Computed values

1. Sn3Cd3Se2Te4 (Cm): r2SCAN+rVV10 ρ 6.683 g/cm³, ⟨d_NN⟩ 2.948 Å, length of lattice vector a 22.32 Å, lattice parameter b 4.325 Å, c-axis length 7.415 Å, lattice parameter β (conventional cell) 109.1 deg